Calculated properties

At the HSE06-D3(BJ)//r²SCAN+rVV10 level, the reaction Zr* + 4 F* + 4 HNMe2(g) → Zr(NMe2)4(g) + 4 HF(g) at the added Zr atom (originally bonded to 6 F) on β-ZrF4(100) with one added ZrF4 unit (1.54 nm² cell) (remark: r2SCAN+rVV10 missed its lab check on which materials etch) shows a net reaction energy per atom removed of 6.26 eV.

According to r2SCAN, N_i diffusion in Ti5Si3 in P6_3/mcm (highest saddle point along the three-dimensional migration path, N adjacent to 2 Si and 3 Ti) has a ħω of N (softer of two modes perpendicular to the path, fixed host) of 49 meV and a higher N vibrational frequency ħω normal to the jump path in a rigid host lattice of 86 meV.

According to HSE06 ΔSCF on r²SCAN geometries, the vacancy–La complex (V_O–La_Al) in α-Al2O3 (charge +2, atom: Al with 5 O at 1.75 to 1.94 Å, 2.2 Å from the defect) (remark: such values missed their lab check, which had only other elements) has a ΔE_B(Al 2p) relative to the perfect crystal of 0.91 eV.

According to RPBE on r²SCAN geometries, Ni on Ru's site in RuTi in Pm-3m (rich limits set by the pure elements or spontaneous vacancies, ignoring other compounds) (remark: not checked against measurements) has a Ni impurity formation energy in the Ru-rich limit, referenced to bulk Ni of 1.04 eV and a Ni impurity formation energy in the Ti-rich limit, referenced to bulk Ni of -0.44 eV.

According to r²SCAN+rVV10, the band of the bend of CH bonded to two C and Ru (mixed with the wag of CH2 bonded to two C; the 2nd highest in wavenumber of 7 such; one mode per cell) at the reacting site after the step Ru(chd)(CO)3 → Ru(chd)(CO)2* + CO (chd = 1,3-cyclohexadiene) on β-Si3N4(0001) covered with NH2 (6.0 nm⁻²) and NH (6.0 nm⁻²) (simulation cell of 1.5 nm²) (remark: not checked against measurements; the product may have lower forms) has an infrared intensity per cell for polarization perpendicular to the surface of 0.0 km/mol.

At the HSE06 on r²SCAN geometries level, an O atom (bonded to 4 Ga at 1.96 to 2.15 Å) in amorphous Ga-Zn oxide (Ga:Zn = 5:1) (defect-free, quenched sample 3) (remark: such values missed their lab check; a learned potential made the glass) shows a ¹⁷O quadrupole coupling constant (C_Q) of 1.90 MHz.

At the PBEsol at r²SCAN's lattice level, the N–Mg complex (N_O–Mg_Sc) in cubic Sc2O3 in Ia-3 (charge 0, C1 symmetry, local vibrational mode: the only one) (remark: its lab check passed, but had no case like this) shows a harmonic frequency ω of 770 1/cm.

At the r²SCAN+rVV10 on rescaled rev-vdW-DF2 geometries level, inward hopping of O at the Si termination of IrSi(011) (a, b, c labelled so that b < a < c, most weakly bound adatom of the O layer at 10.2 atoms per square nanometre (8 per cell), all other adatoms left adsorbed, from the lowest-energy site on the surface to the lowest-energy site no deeper than 2.15 Å) (remark: not checked against measurements; the layer reconstructs the surface, and other reconstructions may be lower; a whole plane shifted sideways, so it may depend on the slab's size; the highest saddle may be that of a move along the surface; the saddle leads to a state with a displaced host atom) shows an overall barrier height excluding zero-point energy of 3.01 eV.

According to DLPNO-CCSD(T)/CBS//B3LYP-D4 plus ωB97M-V/SMD solvation, the aqueous cleavage of the Si-N bond of Si(NH2)2(OH)-NH2 (a cluster model of silicon nitride) by water (3 further explicit waters, in pure water, a second alternative to the lowest path found, associative path) (remark: this method missed its lab check; ωB97M-V's Si-N barriers are far below those from measured etch rates) has a Gibbs energy of activation at 25 °C taken as the largest increase from the reactants or any preceding minimum of 71.0 kJ/mol.

At the HSE06 level, a near-interface V_Ge at pseudomorphic Ge on the (001) face of Si (d = 3.6 Å into Ge from interface 1, 4 bonded Ge neighbours) (remark: one site in one model; this method missed its lab check) shows a spacing of the (q/q−1) and (q+1/q) charge transition levels, U_eff = ε(q/q−1) − ε(q+1/q), at q = -1 of 0.20 eV.

At the r²SCAN+rVV10 level, the removal of one surface atom as Nb(g) on clean Nb(110) (cell area 0.92 nm²) (remark: not checked against measurements; an upper bound) shows an E_rem, lowest value among the sites found, any ligands sourced from the surface of 8.08 eV.

According to rev-vdW-DF2//r²SCAN+rVV10, the reaction F* + BF2* → BF3 (ligand's removal by a reducing agent's fragment; following BF3 → BF2* + F*; the grafted B is bonded to one Al of the surface) on clean Al(111) (surface supercell of 1.10 nm²) (remark: not checked against measurements) has a reaction energy with products at infinite separation of -0.11 eV and a ΔE_rxn (adsorbed products, before desorption) of 0.00 eV.